Calculations on SiSSe in P3m1 with LDA yield a calculated lowest direct bandgap of 1.434 eV.